Simulation summary

According to r2SCAN+rVV10//rev-vdW-DF2, the reaction Mo(PhEt)* → Mo(cyclo[C(CHCH3)CHCHCHCHCH])* + H* on Mo(321) (PhEt: ethylbenzene) (remark: the same calculation in rev-vdW-DF2 missed its lab check; the barrier may be too low, as DFT didn't follow the whole path) has an activation barrier from the adsorbed reactant of 0.43 eV.
At the transition-state theory on rev-vdW-DF2//r2SCAN+rVV10 level, tetrakis(dimethylamido)hafnium adsorbed on a full inhibitor layer of benzotriazole (bound by benzotriazole + OH* → C6H4N3* + H2O; 2.1 per nm²), less one molecule per cell, on OH-terminated amorphous SiO2 (4.1 OH nm⁻²) (lateral cell area: 1.45 nm²) (remark: not checked against measurements; one patch of a glass that a learned potential made; the reference layer relaxed to a lower form; the slab has a lower form; with estimated vibrations) shows a log10 of the rate constant of molecular desorption in s⁻¹ (150 °C) of 12.8.
At the HSE06 on r2SCAN geometries level, a Zn atom (bonded to 4 O; 2.93 Å from the defect) at interstitial H (charge -1; as a hydroxyl; nearest metals Ga at 2.3 Å, Zn at 2.4 Å, In at 2.6 Å, Zn at 2.9 Å and In at 3.0 Å) in amorphous InGaZnO4 of low density (4.75 g/cm³) (remark: such values missed their lab check; a learned potential made the glass; metals trap two of the electrons, and in HSE06 such forms are almost never as stable as charge +1; the sign means little, as η is near 1) shows a quadrupole coupling C_Q of ⁶⁷Zn of 9.2 MHz.
At the ωB97M-V//r2SCAN+rVV10 level, HCOOH adsorbate on non-crystalline HfO2 with an areal density of 6.7 OH groups per nm² (molecularly adsorbed at 0.84 per nm²) (remark: not checked against measurements; one small patch, and a learned potential made the glass; at best metastable, as a reacted form is lower in r2SCAN+rVV10) shows an adsorption energy (negative if bound) of -1.19 eV.
According to optB88-vdW//r2SCAN+rVV10, Hf(NO3)4 adsorbed on a full inhibitor layer of acetic acid (bound by AcOH + NH2* → C2H3O2* + NH3; 4.3 per nm²), less one molecule per cell, on a-Si3N4 with 4.3 NH2/nm² and 4.3 NH/nm² (lateral cell area: 1.16 nm²) (remark: not checked against measurements; one patch of a glass that a learned potential made; the slab has a lower form) has a molecular adsorption energy (negative if bound) of -1.51 eV.
According to RPBE//r2SCAN+rVV10, the reaction CH3* + H* → CH4(g) (recombinative desorption) at neighbouring atoms of two dimers in one row (Si-CH3 and Si-H) on otherwise clean Si(001)-2×1 (2.36 nm² cell) (remark: r2SCAN+rVV10 missed its lab check on barriers) has an activation barrier of 2.55 eV and a reverse barrier (from the adsorbed products) of 1.47 eV.
According to r²SCAN, gallium at the silicon position in zinc-blende Si0.5Ge0.5 (atomically ordered alloy, global-minimum geometry for each charge state q) (remark: not checked against measurements) has a relaxation volume (charge -1, Fermi level at the valence band top) of 3.0 Å³, a relaxation volume (charge -1, Fermi level at the conduction band bottom) of 5.8 Å³, a slope of the formation energy with tensile biaxial strain in the (001) plane (charge -1, Fermi level at the valence band top) of -20 meV/% and a slope of the formation energy with tensile strain under uniaxial stress along [110] (charge -1, Fermi level at the valence band top) of -10 meV/%.
At the r²SCAN level, an O atom (bonded to 2 In and 1 Ga; 3.59 Å from the defect) at an O vacancy (charge 0; the missing O was bonded to 4 In; nearest metals In at 1.9 Å, In at 2.2 Å, In at 2.6 Å, In at 2.7 Å and Zn at 3.2 Å) in a-In–Ga–Zn–O with cation ratio In:Ga:Zn = 2:1:1 (remark: not checked against measurements; a learned potential made the glass; with the core hole its sign may differ) shows an initial-state O 1s binding-energy shift (relative to its element's mean in the defect-free film) of -0.04 eV and an initial-state O 1s binding-energy shift (relative to the same atom without the defect) of 0.15 eV.
According to RPBE//rev-vdW-DF2, the reaction Ru(C2H5)Cp(CO)2* → RuCp(CO)2* + C2H5* on Ru(10-15) has an activation barrier from the adsorbed reactant of 0.87 eV and an energy of the transition state relative to the gas-phase reactant of 0.18 eV.
According to ωB97M(2)//PBE0-D3(BJ), the gas-phase reaction Ga(hfac) + H2O → Ga(OH) + Hhfac (hfac: hexafluoroacetylacetonato) (remark: not checked against measurements) has a reaction enthalpy at 298 K of 64.6 kJ/mol.
At the rev-vdW-DF2 level, inward diffusion of F at the Al-terminated γ-TiAl(110) surface (indices of the four-atom cell, 1.5 F atoms/nm², from its most stable site on the surface to that up to 2.15 Å deep) (remark: not checked against measurements) shows an overall barrier (without zero-point energy) of 2.59 eV, a zero-point correction to the barrier of 0 eV and a rate prefactor (300 °C) of 2.3e+12 s⁻¹.
According to LAK, N on O's site in a stack of amorphous Al2O3 between W(110) electrodes with 6.2 more O per nm² (1.2 Å from the electrode's outer plane at interface 1, at a site bonded to 1 Al + 3 W, 8.8×10¹³ per cm²) (remark: one site in one model; only its sign was checked against measurements) has a shift of the electron barrier (positive if the effective work function rises) of 0.10 eV.
According to transition-state theory on optB88-vdW//r2SCAN+rVV10, the reaction [C6H13S]* + Hf(NMe2)4 → NMe2* + [C6H13S]Hf(NMe2)3 (Hf(NMe2)4 = tetrakis(dimethylamido)hafnium) at a full inhibitor layer of hexanethiol (bound by HexSH → C6H13S* + ½ H2; 6.1 per nm²), less one molecule per cell, on clean W(110) surface (1.48 nm² surface unit cell, gas-phase pressure of 10 Pa) (remark: not checked against measurements; from a constrained structure, not a true saddle; the reference layer relaxed to a lower form; with estimated vibrations) has a log10 of the rate constant of the reaction from the adsorbed state in s⁻¹ (250 °C) of -59.2.
According to rev-vdW-DF2, the CH2C(O)CHNCH2O + O → CH2C(O)CHNCHO + OH reaction with all species adsorbed on Cu(111) has a C-H distance in the transition state (breaking bond) of 1.35 Å, a H-O distance in the transition state (forming bond) of 1.26 Å, a magnitude of the transition state's imaginary frequency (rigid slab) of 1489 cm-1, a net Bader charge on the adsorbate in the transition state of -1.89 e and a zero-point correction to the forward barrier of -0.17 eV.
According to TASK, the oxygen vacancy after H addition in the near-interface region of Al2O3 (amorphous) on In2O3(001) (bixbyite) (7.3 Å from interface 1, on the bixbyite In2O3 side) (remark: one site in one model; the passivant doesn't stay bonded at the defect; its depth differs with its charge; the same calculation in HSE06 missed its lab check) has a transition level above valence band of bixbyite In2O3 (+3/+1) of 1.60 eV.